DFT results

Calculations on AuInTe2 in P2_1 with PET-MAD-S 1.6+D3(BJ) (machine-learned potential) yield a mean atomic volume of 29 Å³/atom.
With PBEsol, we obtain for Co4Hf3Nb2V3 in I4/mmm a mean atomic volume of 15 Å³/atom.
Calculations on As2Ga7N3Sb2 in P1 with HSE06 yield a mean atomic volume of 18 Å³/atom.
Calculations on scandium niobate in C2/m with r2SCAN yield a mean atomic volume of 14 Å³/atom.
Calculations on BC3Co2Gd2 in P1 with r2SCAN (remark: doubtful) yield a mean atomic volume of 13 Å³/atom.
With r2SCAN, we obtain for Ag2Cu2Cd2SnGeSe8 in C2 a mean atomic volume of 25 Å³/atom.
Calculations on Ag2Pt3 in P-3m1 with PET-MAD-S 1.6 (machine-learned potential) yield a mean atomic volume of 16 Å³/atom.
Calculations on Au3C6K2Na in C2/m with PBEsol yield a mean atomic volume of 22 Å³/atom.
With r2SCAN, we obtain for CrMnNb2 in Fm-3m a mean atomic volume of 14 Å³/atom.
Calculations on Al5Ir4Rh in P4/mmm with r2SCAN yield a mean atomic volume of 13 Å³/atom.
With SevenNet-l3i5 (machine-learned potential), we obtain for HfN3Y2 in P-3m1 a mean atomic volume of 14 Å³/atom.
With r2SCAN, we obtain for Au2BiY2 in P4/mbm a mean atomic volume of 24 Å³/atom.
With PBEsol, we obtain for Ag2CdSiSSe3 in Cm a mean atomic volume of 24 Å³/atom.
Calculations on SSe2Sr3 in Immm with HSE06 yield a mean atomic volume of 30 Å³/atom.
With r²SCAN+D3(BJ), we obtain for PtSe2TaTe2 in Pm a mean atomic volume of 25 Å³/atom.
Calculations on Nb2Si6Ti in C222 with r2SCAN yield a mean atomic volume of 14 Å³/atom.